Calculated properties

* HF/trifluoroacetic acid at 120 °C and 20000 Pa: PBE-D3 (remark: the pressure is the additive's, beside 1,000 Pa of HF) ETS with helper on nitride -0.64 eV, helper-mediated fraction of the overall rate on nitride 1, decimal logarithm of the rate of nitride etching in nm per minute 2.79, log10 selectivity towards nitride 8.24